Computed values

Formula; Symmetry; Method; Formation enthalpy [eV/atom]
CdGe₂O₅; P1̄; r2SCAN meta-GGA; -1.7
Zn3STe2; Imm2; DFT (PBEsol); -0.5